cubic ZrN (zirconium nitride) [Fm-3m, #225], vacancy-assisted Os migration, replacing nitrogen, with a nitrogen-site vacancy as its partner by DFT (r2SCAN) => QTAIM charge of Os in the ground-state configuration -2.13 e, magnetic moment of Os in the lowest-energy state 0 μB, relaxation volume in the lowest-energy state 18.1 Å³, shortest Os-Zr distance in the lowest-energy state 2.44 angstrom